Calculated properties

| formula | symmetry | functional | result |
|---|---|---|---|
| Ca$_{5}$GaGe$_{2}$ | I4/mcm, No. 140 | DFT (r2SCAN) | magnetic moment 0.00 μB per atom |
| RbBe$_{2}$CN$_{3}$ | C2, No. 5 | hybrid DFT (HSE06) | calculated E$_{gap}$ 2.60 eV |